Calculated properties

formula & space group & case & method & result \\
\hline
Rh & Fm-3m & free-standing 0.43 nm diameter [100] nanowire, 4 atoms per repeat & r²SCAN & broken-bond fraction of the ideal bulk-truncated structure (bulk bonds ≤ 3.23 Å) 58 %; fraction of undercoordinated atoms in the ideal bulk-cut structure 100 % \\
CoSi2 & Fm-3m & free-standing 1.63 nm diameter [110] nanowire, 63 atoms per repeat, as Co21Si42 & r²SCAN & broken-bond fraction of the ideal bulk-truncated structure (bulk bonds ≤ 2.76 Å) 14 %; fraction of undercoordinated atoms in the ideal bulk-cut structure 48 % \\
titanium(III) nitride (TiN) & Fm-3m & free-standing [100] NW (diameter 0.96 nm), wire stoichiometry Ti$_{16}$N$_{16}$, 32 atoms in the 1D unit cell & r²SCAN & broken-bond fraction of the ideal bulk-truncated structure (bulk bonds ≤ 2.54 Å) 17 %; fraction of undercoordinated atoms in the ideal bulk-cut structure 75 % \\
RhSi & Pnma & free-standing 0.47 nm diameter [010] nanowire, 4 atoms per repeat, as Rh2Si2 & r²SCAN & broken-bond fraction of the ideal bulk-truncated structure (bulk bonds ≤ 2.89 Å) 50 %; fraction of undercoordinated atoms in the ideal bulk-cut structure 100 % \\
titanium disilicide (TiSi$_2$) & Fddd & free-standing [010] NW (diameter 0.81 nm), a < b < c setting, 30 atoms per wire unit cell, composition Ti$_{10}$Si$_{20}$ & r²SCAN & broken-bond fraction of the ideal bulk-truncated structure (bulk bonds ≤ 3.06 Å) 30 %; fraction of undercoordinated atoms in the ideal bulk-cut structure 80 % \\
metallic silver (Ag) & Fm-3m & free-standing [110] NW (diameter 1.03 nm), 14-atom repeat unit & r²SCAN & broken-bond fraction of the ideal bulk-truncated structure (bulk bonds ≤ 3.48 Å) 25 %; fraction of undercoordinated atoms in the ideal bulk-cut structure 71 % \\
cobalt monosilicide (CoSi) & P2$_1$3 & free-standing [110] NW (diameter 0.42 nm), wire stoichiometry Co$_4$Si$_4$, 8 atoms in the 1D unit cell & r²SCAN & broken-bond fraction of the ideal bulk-truncated structure (bulk bonds ≤ 2.75 Å) 58 %; fraction of undercoordinated atoms in the ideal bulk-cut structure 100 % \\
osmium (Os) & P6$_3$/mmc & free-standing [2-1-10] NW (diameter 0.63 nm), 6-atom repeat unit & r²SCAN & broken-bond fraction of the ideal bulk-truncated structure (bulk bonds ≤ 3.21 Å) 39 %; fraction of undercoordinated atoms in the ideal bulk-cut structure 100 % \\
ruthenium monoaluminide (RuAl) & Pm-3m & free-standing [111] NW (diameter 0.57 nm), wire stoichiometry Al$_5$Ru$_5$, 10 atoms in the 1D unit cell & r²SCAN & broken-bond fraction of the ideal bulk-truncated structure (bulk bonds ≤ 3.1 Å) 46 %; fraction of undercoordinated atoms in the ideal bulk-cut structure 100 % \\
NbAs & I41md & free-standing 0.61 nm diameter [110] nanowire, 8 atoms per repeat, as Nb4As4 & r²SCAN & broken-bond fraction of the ideal bulk-truncated structure (bulk bonds ≤ 3.16 Å) 38 %; fraction of undercoordinated atoms in the ideal bulk-cut structure 100 % \\
titanium trialuminide (Al$_3$Ti) & I4/mmm & free-standing [100] NW (diameter 0.46 nm), D022 structure, 4 atoms per repeat, as Al3Ti & r²SCAN & broken-bond fraction of the ideal bulk-truncated structure (bulk bonds ≤ 3.24 Å) 58 %; fraction of undercoordinated atoms in the ideal bulk-cut structure 100 % \\
TiAl & P4/mmm & free-standing 0.85 nm diameter [100] nanowire, indices of the four-atom cell, 14 atoms per repeat, as Al7Ti7 & r²SCAN & broken-bond fraction of the ideal bulk-truncated structure (bulk bonds ≤ 3.37 Å) 33 %; fraction of undercoordinated atoms in the ideal bulk-cut structure 86 % \\